S substituting for P (site 3 of 4) in Ga2AlP2As in P3m1 (1 in 12) was studied in r²SCAN, where its lattice constant a equals 3.918 Å, its lattice constant c equals 19.13 Å, its mean distance from the doped site to its 4 nearest neighbours equals 2.460 Å and its change in volume per atom equals 0.389 %.